{"compound": "BaYNiO4", "space_group": "Cmcm", "method": "r2SCAN+U", "ρ [g cm⁻³]": 6.31, "energy relative to the most stable decomposition products [meV atom⁻¹]": 36, "total DOS at the Fermi energy [per eV per atom]": 0.10}